BaCdTlH [P4/nmm], wavelength: 633, thickness: 10 by r2SCAN, for the best-conducting or the mean polarisation → lowest plasmon resonance energy (max-conductivity or avg. polarization) 7.44 eV
SrBeO2 [R-3c] by PBE0 → average volume per atom 13.1 Å³/atom